DFT results

beta-Ga2O3 [C2/m] by GW (G₀W₀@r2SCAN) => calculated direct band gap 4.584 eV [measured: smallest direct gap = 4.9 eV (β, ARPES)]
GaRhZnTi [#119] by SOGGA (remark: doubtful: the gap is so narrow that the bands may be crossed or inverted) => calculated direct band gap 0.951 eV
wolframite-type zinc tungsten oxide, +2% axial strain in the [010] direction by HSE06 => calculated direct band gap 4.546 eV, energy difference ΔE with respect to the unstrained lattice 1.585 meV/atom, stress along the uniaxial loading direction (positive for tension) 2.202 GPa
ZnCd2BeS4 [#160] by LMBJ => calculated direct band gap 2.917 eV
ScLaCS [#160] by HSE12s => calculated direct band gap 1.105 eV, m_h* (harmonic average over directions) 0.451 mₑ
Al7P2As3Sb2 [#160] by AM05 => calculated direct band gap 0.568 eV
InSc7N8 [#65] by HSE06 => calculated direct band gap 1.485 eV
B3N2As [#119], -3.6% axial strain in the [001] direction by DSH => calculated direct band gap 2.050 eV